[r2SCAN] orthorhombic Pd4La3Sb4 [Immm], (001) face: surface formation energy = 0.85 J m⁻²
[r2SCAN] Fe6Al2C [Fm-3m], (211) surface: surface formation energy = 2.17 J m⁻²
[r2SCAN] hexagonal Be3SrO4 [P6322], (10-11) face: surface formation energy = 1.32 J m⁻²
[r2SCAN] PtAs2 [Pa-3], (210) surface (remark: may be polar): surface formation energy = 1.52 J m⁻²
[r2SCAN] tetragonal HfThO4 [I41/a], (001) face: surface formation energy = 1.32 J m⁻²
[r2SCAN+rVV10] monoclinic GaMg2NaTe4 [Pc], (210) face: surface formation energy = 0.35 J m⁻²
[r2SCAN] Na4Sn2Ge3O12 [R-3c], (10-14) surface: surface formation energy = 1.04 J m⁻²
[r2SCAN] cubic Al4Cu3YO12 [Im-3], (211) face (remark: may be polar): surface formation energy = 1.97 J m⁻²
[r2SCAN] orthorhombic Ta2CrAlO8 [Cmm2], (100) face: surface formation energy = 1.15 J m⁻²
[r2SCAN] monoclinic MgBi2S4 [C2/m], (510) face: surface formation energy = 0.41 J m⁻²
[r2SCAN+rVV10] orthorhombic TlAsO4 [Cmcm], (112) face: surface formation energy = 0.68 J m⁻²
[r2SCAN+rVV10] TlAgCdTe2 [Pnma], (001) surface: surface formation energy = 0.34 J m⁻²
[PBEsol] orthorhombic Re3Mo4Ta3Li4N16 [Amm2], (413) face (remark: may be polar): surface formation energy = 2.39 J m⁻²
[r2SCAN+U] rhombohedral VAl3O6 [R3], (0001) face: surface formation energy = 1.71 J m⁻²
[r2SCAN] half-Heusler LuPtSb [F-43m], (100) surface: surface formation energy = 1.31 J m⁻²
[r2SCAN] AlB2-type MgB2 [P6/mmm], (10-13) face: surface formation energy = 2.00 J m⁻²